Calculated properties

(C4N2S6F4)(AsF6)2 [P-1] by r²SCAN+rVV10 → nearest neighbours (C–N) 1.28 Å, nearest neighbours (C–F) 1.34 Å, nearest neighbours (N–S) 1.60 Å, nearest neighbours (As–F) 1.73 Å, nearest neighbours (C–S) 1.74 Å, nearest neighbours (S–S) 2.04 Å
MgIn12Sn6 [R-3] by r2SCAN → nearest neighbours (In–In) 3.05 Å, nearest neighbours (Mg–Sn) 3.07 Å
Ba$_{2}$RhAg [Amm2] by r2SCAN → nearest neighbours (Rh–Ag) 2.76 Å, nearest neighbours (Ba–Rh) 3.27 Å, nearest neighbours (Ba–Ag) 3.28 Å
NbMoIrPt [Pmmm] by r2SCAN → nearest neighbours (Ir–Pt) 2.78 Å, nearest neighbours (Nb–Mo) 2.78 Å
FeCoRuAl [F$\bar{4}$3m] by r2SCAN → nearest neighbours (Co–Al) 2.53 Å, nearest neighbours (Fe–Co) 2.53 Å, nearest neighbours (Fe–Ru) 2.53 Å
Y$_{6}$In$_{3}$Al [P2$_{1}$/m] by r2SCAN → nearest neighbours (Y–Al) 3.03 Å, nearest neighbours (Y–In) 3.07 Å
Sc$_{6}$Ni$_{5}$Ge [Immm] by r2SCAN → nearest neighbours (Sc–Ni) 2.71 Å, nearest neighbours (Sc–Ge) 2.79 Å
Sc$_{4}$IrIn$_{3}$ [P4/mmm] by r2SCAN → nearest neighbours (Sc–Ir) 2.78 Å, nearest neighbours (Sc–In) 3.12 Å
Mg$_{3}$Pd$_{4}$Al$_{7}$ [C2/m] by r2SCAN → nearest neighbours (Pd–Al) 2.48 Å, nearest neighbours (Mg–Pd) 2.76 Å
Y$_{2}$Rh$_{3}$Ga$_{9}$ [Cmcm] by r2SCAN → nearest neighbours (Rh–Ga) 2.56 Å, nearest neighbours (Y–Ga) 3.00 Å
Y$_{3}$ZrZn$_{4}$ [P4/mmm] by r2SCAN → nearest neighbours (Zr–Zn) 2.90 Å, nearest neighbours (Y–Zn) 3.07 Å
Cr$_{3}$TeO$_{8}$ [P6$_{3}$mc] by r²SCAN+U → nearest neighbours (Cr–O) 1.88 Å, nearest neighbours (Te–O) 1.91 Å
MgHfGa [P6$_{3}$/mmc] by r2SCAN → nearest neighbours (Mg–Ga) 2.63 Å, nearest neighbours (Hf–Ga) 3.05 Å
K$_{2}$TaF$_{8}$ [P$\bar{1}$] by r2SCAN → nearest neighbours (Ta–F) 1.90 Å, nearest neighbours (F–F) 1.98 Å, nearest neighbours (K–F) 2.60 Å
C$_{12}$H$_{14}$Cl$_{2}$O$_{4}$ [C2/c] by r²SCAN+rVV10 → nearest neighbours (C–H) 1.09 Å, nearest neighbours (C–O) 1.22 Å, nearest neighbours (C–C) 1.36 Å, nearest neighbours (C–Cl) 1.72 Å
Sc2InN [R-3m] by r2SCAN → nearest neighbours (Sc–N) 2.24 Å, nearest neighbours (Sc–In) 3.13 Å